Computed values

Task: estimate the r²SCAN result for Sc2Hf3ZrN6 (No. 12).
Answer: reflectance (450 nm) 33 %, reflectance (550 nm) 89 %, reflectance (633 nm) 92 % and reflectance (650 nm) 93 %

Q: What does r²SCAN give for CaLaAuGa (No. 216)?
A: The reflectance (450 nm) is 62 %, the reflectance (550 nm) is 63 %, the reflectance (633 nm) is 61 % and the reflectance (650 nm) is 60 %.

Q: What does r²SCAN give for TiW (P21/m)?
A: The reflectance (450 nm) is 50 %, the reflectance (550 nm) is 51 %, the reflectance (633 nm) is 52 % and the reflectance (650 nm) is 53 %.

Q: What does r²SCAN give for Sc3RhGa3Ge2 (No. 189)?
A: The reflectance (450 nm) is 55 %, the reflectance (550 nm) is 49 %, the reflectance (633 nm) is 50 % and the reflectance (650 nm) is 51 %.

Q: What does r²SCAN give for MgIn4Sn5 (No. 123)?
A: The reflectance (450 nm) is 87 %, the reflectance (550 nm) is 85 %, the reflectance (633 nm) is 86 % and the reflectance (650 nm) is 86 %.

Q: What does r²SCAN give for TiPt (No. 63)?
A: The reflectance (450 nm) is 50 %, the reflectance (550 nm) is 51 %, the reflectance (633 nm) is 57 % and the reflectance (650 nm) is 58 %.

Q: What does r2SCAN+rVV10 give for BaAu3Bi (C2/m)?
A: The reflectance (450 nm) is 48 %, the reflectance (550 nm) is 52 %, the reflectance (633 nm) is 57 % and the reflectance (650 nm) is 58 %.

Task: estimate the r²SCAN result for Ca4In3Si (Pmm2).
Answer: reflectance (450 nm) 44 %, reflectance (550 nm) 53 %, reflectance (633 nm) 53 % and reflectance (650 nm) 54 %

Task: estimate the r²SCAN result for CePd2Si2 (I4/mmm).
Answer: reflectance (450 nm) 35 %, reflectance (550 nm) 54 %, reflectance (633 nm) 62 % and reflectance (650 nm) 62 %

Task: estimate the r²SCAN result for GdYbAg2 (No. 225).
Answer: reflectance (450 nm) 49 %, reflectance (550 nm) 42 %, reflectance (633 nm) 60 % and reflectance (650 nm) 63 %

Task: estimate the r²SCAN result for W2Ga5 (No. 127).
Answer: reflectance (450 nm) 48 %, reflectance (550 nm) 56 %, reflectance (633 nm) 56 % and reflectance (650 nm) 56 %

Task: estimate the r²SCAN result for BaPd6Sn4 (No. 187).
Answer: reflectance (450 nm) 49 %, reflectance (550 nm) 48 %, reflectance (633 nm) 50 % and reflectance (650 nm) 52 %

Task: estimate the r²SCAN result for Pt4B (No. 129).
Answer: reflectance (450 nm) 58 %, reflectance (550 nm) 62 %, reflectance (633 nm) 68 % and reflectance (650 nm) 68 %

Task: estimate the r²SCAN result for MgRh2Ga (P4/mmm).
Answer: reflectance (450 nm) 51 %, reflectance (550 nm) 50 %, reflectance (633 nm) 53 % and reflectance (650 nm) 53 %

Task: estimate the r²SCAN result for VNiGa2 (No. 123).
Answer: reflectance (450 nm) 49 %, reflectance (550 nm) 60 %, reflectance (633 nm) 59 % and reflectance (650 nm) 59 %

Task: estimate the r²SCAN result for VWMn4 (No. 216).
Answer: reflectance (450 nm) 59 %, reflectance (550 nm) 60 %, reflectance (633 nm) 59 % and reflectance (650 nm) 59 %

Q: What does r²SCAN give for SrMg3Al (No. 11)?
A: The reflectance (450 nm) is 72 %, the reflectance (550 nm) is 70 %, the reflectance (633 nm) is 69 % and the reflectance (650 nm) is 68 %.

Q: What does r²SCAN give for Ag6InSb (No. 25)?
A: The reflectance (450 nm) is 62 %, the reflectance (550 nm) is 67 %, the reflectance (633 nm) is 69 % and the reflectance (650 nm) is 69 %.

Task: estimate the r²SCAN result for Zr4NbC5 (I4/mmm).
Answer: reflectance (450 nm) 40 %, reflectance (550 nm) 44 %, reflectance (633 nm) 44 % and reflectance (650 nm) 44 %

Q: What does r²SCAN give for AgZn3 (No. 25)?
A: The reflectance (450 nm) is 75 %, the reflectance (550 nm) is 69 %, the reflectance (633 nm) is 63 % and the reflectance (650 nm) is 62 %.

Task: estimate the r²SCAN result for Sr2Pd2In (Fdd2).
Answer: reflectance (450 nm) 46 %, reflectance (550 nm) 56 %, reflectance (633 nm) 61 % and reflectance (650 nm) 62 %

Task: estimate the r²SCAN result for Ce6Mg23As (Fm-3m).
Answer: reflectance (450 nm) 60 %, reflectance (550 nm) 58 %, reflectance (633 nm) 61 % and reflectance (650 nm) 61 %

Q: What does r²SCAN give for TaPt2Zn2 (No. 65)?
A: The reflectance (450 nm) is 46 %, the reflectance (550 nm) is 51 %, the reflectance (633 nm) is 56 % and the reflectance (650 nm) is 57 %.

Q: What does r²SCAN give for La2PdSi (P21/m)?
A: The reflectance (450 nm) is 45 %, the reflectance (550 nm) is 48 %, the reflectance (633 nm) is 50 % and the reflectance (650 nm) is 50 %.

Q: What does r²SCAN give for Ba2Pt4In3Sn (No. 115)?
A: The reflectance (450 nm) is 42 %, the reflectance (550 nm) is 64 %, the reflectance (633 nm) is 65 % and the reflectance (650 nm) is 65 %.

Q: What does r²SCAN give for ZrFe6Ge6 (No. 191)?
A: The reflectance (450 nm) is 47 %, the reflectance (550 nm) is 51 %, the reflectance (633 nm) is 53 % and the reflectance (650 nm) is 52 %.

Q: What does r²SCAN give for V3Mo8 (No. 12)?
A: The reflectance (450 nm) is 58 %, the reflectance (550 nm) is 59 %, the reflectance (633 nm) is 59 % and the reflectance (650 nm) is 60 %.

Q: What does r²SCAN give for Y2Ni3P4 (No. 115)?
A: The reflectance (450 nm) is 43 %, the reflectance (550 nm) is 43 %, the reflectance (633 nm) is 46 % and the reflectance (650 nm) is 46 %.

Task: estimate the r²SCAN result for Y2Co3Ni (No. 166).
Answer: reflectance (450 nm) 56 %, reflectance (550 nm) 54 %, reflectance (633 nm) 56 % and reflectance (650 nm) 57 %

Task: estimate the r²SCAN result for BaAu2Ge2 (I4/mmm).
Answer: reflectance (450 nm) 53 %, reflectance (550 nm) 55 %, reflectance (633 nm) 59 % and reflectance (650 nm) 60 %

Q: What does r2SCAN+rVV10 give for CaSb (No. 189)?
A: The reflectance (450 nm) is 42 %, the reflectance (550 nm) is 37 %, the reflectance (633 nm) is 40 % and the reflectance (650 nm) is 41 %.

Task: estimate the r2SCAN+rVV10 result for Y6RuTe2 (No. 189).
Answer: reflectance (450 nm) 44 %, reflectance (550 nm) 47 %, reflectance (633 nm) 44 % and reflectance (650 nm) 46 %